Q: What does r2SCAN meta-GGA give for an Li atom occupying an W site in amorphous W$_{39}$Si$_{23}$N$_{38}$ (mean over sites) (remark: a learned potential made the glass)?
A: The net Bader charge of Li is 0.86 e, the atoms-in-molecules (AIM) volume of Li is 3.1 Å^3, the Li magnetic moment is 0 μ_B and the minimum interatomic distance to Li is 2.00 angstrom.

Q: What does r2SCAN meta-GGA give for substitutional Li on the Si site (LiSi) in Ni$_{2}$Si (space group Pnma)?
A: The Li Bader charge is 0.83 e, the local magnetic moment on Li is 0 μ_B, the relaxation volume is -1.3 Å^3, the d$_{min}$(Li-Ni) is 2.34 angstrom and the d$_{min}$(Li-Si) is 2.95 angstrom.